Calculated properties

the reaction Mo(CH2CHCH2)Cp(CO)2* + O* → Mo(CH2CHCH2)Cp(CO)* + CO2* on Mo(111) was studied in harmonic transition-state theory on rev-vdW-DF2 (remark: this method missed its lab check on barriers; the barrier may be far too high, as the path may not begin at the reactant's lowest pose; only an estimate, as no saddle converged), where its lg(k_f/s⁻¹) at 200 °C, site-normalised, unit coverages equals -6.4, its lg(k_f/s⁻¹) at 300 °C, site-normalised, unit coverages equals -2.8 and its lg(k_f/s⁻¹) at 400 °C, site-normalised, unit coverages equals -0.2.
Within harmonic transition-state theory on optB88-vdW//rev-vdW-DF2, the reaction CH3CH(CH3)OH* → CH3C(CH3)OH* + H* on Ru(0001) precovered with 2.5 acac per nm² (1.59 nm² cell, acac: acetylacetonate) (remark: the same calculation in rev-vdW-DF2 missed its lab check on clean surfaces' barriers; the barrier may be too high, as the path starts above the reactants' lowest state; may be too fast, as any rise to the separated fragments isn't counted) is found to have a log10(k_f/s⁻¹) at 200 °C of -0.8, a log10(k_f/s⁻¹) at 300 °C of 1.6, a log10(k_f/s⁻¹) at 400 °C of 3.3 and a log10(s_r) at 300 °C, with s_r the reactive sticking coefficient without blocking by the layer of -6.8.
Within harmonic transition-state theory on r2SCAN+rVV10//rev-vdW-DF2, the reaction Zr(N(CH3)2)3(Cp)* → Zr(CH3NCH2)(N(CH3)2)2(Cp)* + H* on Al-terminated D023-ZrAl3(110) (remark: the same calculation in rev-vdW-DF2 missed its lab check on barriers) is found to have a log10(k_f/s⁻¹) at 200 °C of 4.9, a log10(k_f/s⁻¹) at 300 °C of 6.1, a log10(k_f/s⁻¹) at 400 °C of 6.9, a 300 °C reverse rate constant per site at unit coverages, log10(k/s⁻¹) of 0.9 and a base-10 logarithm of the reactive sticking coefficient at 300 °C of -0.3.
Within harmonic transition-state theory on rev-vdW-DF2, the reaction Ir(EtCp)(cod)* → Ir(cyclo[C(CHCH3)CHCHCHCH])(cod)* + H* on Ir(211) precovered with 7.7 CO per nm² (1.82 nm² cell, cod: 1,5-cyclooctadiene) (remark: this method missed its lab check on clean surfaces' barriers; may be too fast, as any rise to the separated fragments isn't counted) is found to have a log10(k_f/s⁻¹) at 200 °C of 7.7, a log10(k_f/s⁻¹) at 300 °C of 8.6 and a log10(k_f/s⁻¹) at 400 °C of 9.2.
the elementary step *SiHOCH(CH3)2 → *SiOCH(CH3)2 + *H on the Si/Ti-terminated (131) facet of TiSi2 (C54 structure, a < b < c) was studied in harmonic transition-state theory on RPBE//rev-vdW-DF2, where its log10(k_f/s⁻¹) at 200 °C equals 7.2, its log10(k_f/s⁻¹) at 300 °C equals 8.2, its log10(k_f/s⁻¹) at 400 °C equals 9.0 and its 300 °C reverse rate constant per site at unit coverages, log10(k/s⁻¹) equals 8.7.
Within harmonic transition-state theory on r2SCAN+rVV10//rev-vdW-DF2, Si2Cl6* → SiCl2SiCl3* + Cl* on Ni/Si-terminated NiSi(111) with 1.9 Cp/nm² preadsorbed (1.54 nm² cell) (remark: the same calculation in rev-vdW-DF2 missed its lab check on clean surfaces' barriers; may be too fast, as any rise to the separated fragments isn't counted) is found to have a log10(k_f/s⁻¹) at 200 °C of 6.2, a log10(k_f/s⁻¹) at 300 °C of 7.2, a log10(k_f/s⁻¹) at 400 °C of 8.0 and a log10(s_r) at 300 °C, with s_r the reactive sticking coefficient without blocking by the layer of -4.1.
Within harmonic transition-state theory on RPBE//rev-vdW-DF2, the reaction of adsorbed cyclo[C(CH3)(O)CHCHCHCH] with adsorbed O to adsorbed cyclo[C(CH3)(O)CHCCHCH] and OH on Rh(100) is found to have a lg(k_f/s⁻¹) at 200 °C, site-normalised, unit coverages of -2.2, a lg(k_f/s⁻¹) at 300 °C, site-normalised, unit coverages of 0.4, a lg(k_f/s⁻¹) at 400 °C, site-normalised, unit coverages of 2.2 and a 300 °C reverse rate constant per site at unit coverages, log10(k/s⁻¹) of 3.8.
Within harmonic transition-state theory on RPBE//rev-vdW-DF2, the surface reaction Al(CH2CHCH2)(C2H5)2_ads → Al(C2H5)2_ads + CH2CHCH2_ads on Ni2Al3(10-11), Al termination is found to have a log10(k_f/s⁻¹) at 200 °C of 12.9, a log10(k_f/s⁻¹) at 300 °C of 12.9, a log10(k_f/s⁻¹) at 400 °C of 12.9, a 300 °C reverse rate constant per site at unit coverages, log10(k/s⁻¹) of 7.6 and a base-10 logarithm of the reactive sticking coefficient at 300 °C of 0.0.